Computed values

Q: What does r²SCAN+U shifted to the HSE06 gap give for Sc3WO7 (C222_1)?
A: The static index of refraction (electronic only) is 2.27, the electronic dielectric constant is 5.14, the n at 589 nm is 2.37, the Δn(λ → ∞) is 0.098, the double refraction for 589 nm light is 0.132 and the optical absorption edge at 1 μm⁻¹ (direct transitions only) is 1.92 eV.

Q: What does r2SCAN give for HoFe2B2 (I4/mmm) (remark: 4f moments left out)?
A: The logarithmic volume derivative of the magnetic moment is -0.02 and the bulk modulus B is 129 GPa.

Task: estimate the r2SCAN result for SrAu4Zn6 (P-6m2).
Answer: spectral width of the hyperbolic regime 0.00 eV and average interband ε₂ between 800 and 2500 nm 56

Task: estimate the r²SCAN+U result for SrNiIrO6 (P312).
Answer: ΘCW -84 K

Task: estimate the r²SCAN+rVV10 result for CsTl2AgBr4 (Cmcm).
Answer: electron effective mass along c 0.45 m_0, electron effective mass along [100] 0.60 m_0 and electron effective mass me* along the b direction 31 m_0

Task: estimate the r2SCAN result for Cs2U3PuO12 (R-3m).
Answer: distance between the nearest uranium and oxygen atoms 2.01 Å, distance between the nearest plutonium and oxygen atoms 2.22 Å and distance between the nearest cesium and oxygen atoms 3.46 Å

Task: estimate the r²SCAN+rVV10 result for C4H10N2S (P2_1/c).
Answer: average volume of carbon atoms by Bader partitioning 8.4 Å³, average volume of hydrogen atoms by Bader partitioning 6.0 Å³, average volume of nitrogen atoms by Bader partitioning 12.4 Å³ and average volume of sulfur atoms by Bader partitioning 29.0 Å³

Task: estimate the r²SCAN shifted to the HSE06 gap result for SrCuAtO6 (P312).
Answer: ordinary-ray index of refraction at a wavelength of 589 nm 2.37 and nc(589 nm) 2.09

Task: estimate the r2SCAN result for Zn4GaAl (F-43m).
Answer: ħω_p (intraband, unscreened) 9.61 eV, lowest plasmon frequency 13.14 eV, quasi-static Q_LSPR (−ε1/ε2) at 633 nm 3.3, percentage of solar radiation absorbed by an opaque slab 8 %, visible light transmittance of a 10 nm film 11 % and average interband ε₂ between 800 and 2500 nm 115

Task: estimate the r²SCAN+rVV10 result for Tl5I3Br2 (C2/m).
Answer: E_above_hull 27 meV atom⁻¹, cohesive energy 2.70 eV atom⁻¹, density ρ 6.60 g/cm3 and E_form (SOC) -0.705 eV atom⁻¹

Q: What does r²SCAN+U give for TlMnAlF6 (Imma)?
A: The average volume per atom is 14.6 Å^3/atom.

Q: What does r2SCAN give for La11Ni4Sn6 (C2/m)?
A: The ΔEf is -0.71 eV atom⁻¹.

Q: What does r2SCAN give for FrBrF4 (Immm)?
A: The electron effective mass along [100] is 3.5 m_0, the electron effective mass along c is 3.8 m_0 and the electron effective mass me* along the b direction is 6.5 m_0.

Task: estimate the r2SCAN result for Dy2CoGe2 (C2/m).
Answer: total moment (4f moments not included) 0.00 μB per formula unit

Task: estimate the r2SCAN result for LaMgGeH (P4/nmm).
Answer: Ge 4p electron count per atom (filled states) 3.7, centre of gravity of the occupied Ge 4p states with respect to the Fermi energy -2.36 eV, H 1s electron count per atom (filled states) 1.1 and centre of gravity of the occupied H 1s states with respect to the Fermi energy -4.74 eV

Q: What does r2SCAN give for Lu2O2S (P-3m1)?
A: The in-plane (ab) hole effective mass is 0.69 m_0 and the c-axis hole effective mass is 7.3 m_0.